* Pb segregated at the Σ3 (111)[1-10] symmetric tilt grain boundary in fcc Cu, one solute atom per 0.66 nm²: DFT (PBEsol) (remark: the same calculation in r2SCAN missed its lab check) lowest segregation energy, referenced to a substitutional site in bulk Cu (negative values favour segregation) 0.02 eV
* Se segregant at the N-terminated Cu(111)/TiN(111) coincidence interface, substituting for Cu 0.8 Å from the interface plane, one solute atom per 0.66 nm², matched at 4:3 surface cells, rotated by 30°, TiN strained by -2.4% and -2.4%: r2SCAN meta-GGA (remark: not checked against measurements; an idealized interface, with no sites tried inside the TiN) segregation energy relative to a substitutional site in bulk Cu (negative = favorable segregation) 0.31 eV